At the DFT (r2SCAN) level, Si substituting for Sb in a sheet of BiSbSe2Te (1 in 7) shows a net spin moment of the cell of 1 μB and a largest spin moment on one atom of 0.205 μB. According to DFT (r2SCAN), a neutral N vacancy (site 1 of 3) in In2ScN3 (Cmc21) (24-atom cell) (remark: doubtful: the moment doesn't fit the electron count, so bands are partly filled on this k-mesh) has a net spin moment of the cell of 0.889 μB and a largest spin moment on one atom of 0.067 μB. According to DFT (LDA), a N dopant on an O site (site 1 of 3) in orthorhombic GeTi3O8 (C222, orthorhombic) (doped with 12.5% nitrogen) has a net spin moment of the cell of 0.999 μB and a largest spin moment on one atom of 0.231 μB. At the HSE03 level, an As dopant on a Te site (6-fold site) in a sheet of Sb2Te3 (biaxial strain ε∥ = -2%, As doping level 8.33%) (remark: doubtful) shows a net spin moment of the cell of 0.500 μB and a largest spin moment on one atom of 0.078 μB. At the DFT (r2SCAN) level, a Ge dopant on a Bi site in rhombohedral LuBiAl2O6 (lutetium bismuth aluminum oxide) (R3, rhombohedral) (sublattice concentration 1/4) shows a net spin moment of the cell of 1 μB and a largest spin moment on one atom of 0.324 μB. According to DFT (LDA), a C dopant on a N site (site 5 of 8) in monoclinic ordered Ge1.5Si1.5N4 (Cc, monoclinic) (sublattice concentration 1/16) has a net spin moment of the cell of 1 μB and a largest spin moment on one atom of 0.389 μB. At the r²SCAN+D4 level, C substituting for N (next to 3 Al and 1 In) in In2GaAl3N6 (Cm) (1 in 18) shows a net spin moment of the cell of 1 μB and a largest spin moment on one atom of 0.352 μB. At the DFT (LDA) level, a neutral Si vacancy defect in trigonal SiO2 (P3121, trigonal) (cell size N_atoms = 27) (remark: doubtful: the moment doesn't fit the electron count, so bands are partly filled on this k-mesh) shows a net spin moment of the cell of 3.065 μB and a largest spin moment on one atom of 0.791 μB.